DFT results

We ran rSCAN on Pd4Te3SeS4 [P1] (remark: doubtful: it includes the strain energy of another functional's geometry) and found that its formation enthalpy is -0.3 eV/atom. When CdMg5O6 [R3] is calculated with GGA-PBEsol, the formation enthalpy is -2.4 eV/atom. We ran PBE+D3(BJ) on a sheet of HfTiS2Se2 [Pm] (1 layer) and found that its formation enthalpy is -1.3 eV/atom. When Pt3AuAg [P-1, No. 2] is calculated with GGA-PBEsol, the formation enthalpy is 0.0 eV/atom.